DFT results

Q: What does GGA-PBEsol give for a neutral Ru vacancy in YRuIrSi2 (space group I-4m2) (25-atom cell)?
A: The density of states within about 0.4 eV of the Fermi level is 0.411 states/eV per atom.

Q: What does HISS give for the tetragonal VPd (001) surface (space group P4/nmm) (film thickness 5.9 Å)?
A: The work function is 4.71 eV.

Q: What does BEEF-vdW give for S substituting for Br (S_Br) in tetragonal LiBr (space group P4_2/mnm) (1-in-16 replacement) (remark: doubtful: it includes the strain energy of another functional's geometry)?
A: The substitution energy is 2.71 eV.

Q: What does HSE give for monoclinic ordered In2S1.5Se1.5 (space group C2)?
A: The formation energy is -0.60 eV/atom.

Q: What does HSE give for the monoclinic TiWNi2Si2 (010) surface (space group P2_1/m) (film thickness 5.4 Å) (remark: doubtful: it includes the strain energy of another functional's geometry)?
A: The surface energy is 2.79 J/m2.

Q: What does MACE-MPA-0 (machine-learned potential) give for a neutral Ni vacancy in Ni3CuAl4 (space group Im-3m) (32-atom cell, from the pure elements)?
A: The formation energy is 1.22 eV.

Task: estimate the HSE result for a neutral Cu interstitial (Cu_i) in tetragonal La2Ir4CuGa3 (space group P-4m2) (periodic cell with 30 atoms).
Answer: density of states within about 0.4 eV of the Fermi level 0.308 states/eV per atom

Q: What does HSE give for the tetragonal CaYRh2 (110) surface (space group P4/mmm) (film thickness 9.5 Å)?
A: The density of states within about 0.2 eV of the Fermi level is 0.484 states/eV per atom.

Q: What does r²SCAN give for hexagonal ZrRu6P4 (space group P-6m2)?
A: The lattice constant a is 6.840 Å and the lattice constant c is 3.708 Å.

Q: What does GGA-PBEsol give for the tetragonal Mn2CrCGe (100) surface (space group I4/mcm) (film thickness 7.8 Å)?
A: The surface energy is 2.39 J/m2.

Task: estimate the GGA-PBEsol result for tetragonal CuCdHgAlSe4 (space group I-4).
Answer: elastic Debye temperature 211.9 K

Task: estimate the GGA-PBEsol result for Pt substituting for Au (Pt_Au) (site 3 of 4) in monoclinic Pd3Au7 (space group C2/m) (Pt doping level: 2.86%).
Answer: density of states within about 0.4 eV of the Fermi level 0.461 states/eV per atom

Q: What does HSE give for a neutral Pt-on-Al antisite defect (Pt_Al) in orthorhombic CaPtAl (space group Pbcm) (periodic cell with 24 atoms)?
A: The density of states within about 0.4 eV of the Fermi level is 0.346 states/eV per atom.

Q: What does r2SCAN+D3(BJ) give for Cl substituting for S (Cl_S) in orthorhombic MgCdSTe (space group I2_12_12_1) (1-in-8 replacement)?
A: The substitution energy is 0.90 eV.

Task: estimate the GGA-PBEsol result for Gd substituting for Sc (Gd_Sc) in wolframite-type ScNbO4 (1-in-4 replacement).
Answer: substitution energy 0.17 eV

Q: What does rVV10 give for a nanosheet of monoclinic VCdI4 (space group C2/m) (N = 2 layers)?
A: The ionization potential is 4.91 eV.

Task: estimate the SevenNet-0 (machine-learned potential) result for monoclinic Li5CuO4 (space group C2/m).
Answer: lowest optical phonon at the zone centre (negative if imaginary) 194.5 cm⁻¹

Task: estimate the PET-OMAD-S+D3(BJ) (machine-learned potential) result for the rhombohedral Ga5NP3As (11-20) surface (space group R3m) (film thickness 3.8 Å).
Answer: surface energy 0.77 J/m2

Task: estimate the r²SCAN result for Cd substituting for Mg (Cd_Mg) in tetragonal MgLaSn2 (space group I-42m) (1-in-8 replacement).
Answer: substitution energy 0.31 eV

Task: estimate the GGA-PBEsol result for Cu substituting for Ni (Cu_Ni) in tetragonal Hf4NiSi (space group P4/mcc) (1-in-4 replacement).
Answer: substitution energy 0.76 eV

Q: What does r²SCAN give for Fe substituting for Al (Fe_Al) (site 2 of 2) in trigonal V8Al4CN3 (space group P-3m1) (Fe doping level: 8.33%) (remark: doubtful)?
A: The lattice constant a is 2.852 Å, the lattice constant c is 26.27 Å, the mean distance from the doped site to its 12 nearest neighbours is 2.776 Å and the change in volume per atom is 0.000 %.

Q: What does GGA-PBEsol give for a neutral Sr vacancy (V_Sr) in tetragonal SrAg2Si2 (space group I4/mmm) (periodic cell with 25 atoms)?
A: The density of states within about 0.4 eV of the Fermi level is 0.362 states/eV per atom.

Task: estimate the HSE result for the tetragonal MoCu (110) surface (space group P4/mmm) (film thickness 9.0 Å).
Answer: work function 4.06 eV

Task: estimate the GGA-PBEsol result for a neutral Ni-on-Pd antisite defect (Ni_Pd) in cubic WPdNi4 (space group F-43m) (periodic cell with 24 atoms).
Answer: density of states within about 0.4 eV of the Fermi level 0.853 states/eV per atom

Task: estimate the GGA-PBEsol result for Hf substituting for Y (site 4 of 4) in Y4Sc3InN8 (space group Imm2) (1 in 8) (remark: doubtful).
Answer: substitution energy -0.76 eV

Q: What does HSEsol give for In5PAs3Sb (space group Imm2)?
A: The calculated band gap is 0.21 eV.

Q: What does r²SCAN give for the monoclinic SnGeSeTe (010) surface (space group Cc) (film thickness 8.4 Å)?
A: The electron affinity is 4.07 eV.

Task: estimate the GGA-PBEsol result for P substituting for Se (P_Se) (site 3 of 3) in monoclinic Ba2UCu2Se5 (space group C2/m) (1-in-15 replacement) (remark: doubtful: the moment doesn't fit the electron count, so bands are partly filled on this k-mesh).
Answer: calculated gap between filled and empty levels 0.000 eV

Task: estimate the r²SCAN result for the monoclinic Sr2Bi2O2Te3 (010) surface (space group C2/m) (film thickness 4.2 Å).
Answer: electron affinity 3.12 eV

Task: estimate the r²SCAN result for Ta substituting for Re (Ta_Re) in double perovskite Ba2CaReO6 (space group I4/m) (1-in-4 replacement).
Answer: substitution energy -5.22 eV

Task: estimate the r2SCAN+SOC result for a neutral Al vacancy (V_Al) (site 1 of 3) in tetragonal Ca2Pt3CuAl4 (space group P-4m2) (30-site supercell, all Δμ = 0 relative to the elemental phases) (remark: doubtful: it includes the strain energy of another functional's geometry).
Answer: formation energy 2.38 eV

Q: What does r2SCAN+SOC give for the tetragonal ordered Ta0.2Nb0.8Mo (110) surface (space group P4/mmm) (film thickness 6.8 Å) (remark: doubtful: it includes the strain energy of another functional's geometry)?
A: The surface energy is 2.88 J/m2.